DFT results

hexagonal Sr<sub>2</sub>CaCl<sub>6</sub> (space group #189)
functional: r²SCAN+rVV10
signed distance to the hull of all other phases (positive above): 13 meV per atom

Ba2ZrS4 (space group I4/mmm)
functional: r2SCAN
signed distance to the hull of all other phases (positive above): -3 meV per atom

orthorhombic GeOS (space group #36)
functional: r²SCAN+rVV10
signed distance to the hull of all other phases (positive above): 67 meV per atom

Mo4Ni3Al5B4 (space group Pmmm)
functional: r2SCAN
signed distance to the hull of all other phases (positive above): 49 meV per atom
N(E<sub>F</sub>): 0.40 per eV per atom

InNb2S4 (space group R-3m)
functional: r²SCAN+rVV10
signed distance to the hull of all other phases (positive above): 47 meV per atom
N(E<sub>F</sub>): 0.48 per eV per atom

WReB (space group Ima2)
functional: r2SCAN
signed distance to the hull of all other phases (positive above): 29 meV per atom
N(E<sub>F</sub>): 0.48 per eV per atom

AuTe2Cl (space group Cmcm, #63)
functional: r²SCAN+rVV10
signed distance to the hull of all other phases (positive above): -48 meV per atom
N(E<sub>F</sub>): 0.06 per eV per atom

LiMgF3 (space group Pna21)
functional: r2SCAN
signed distance to the hull of all other phases (positive above): 36 meV per atom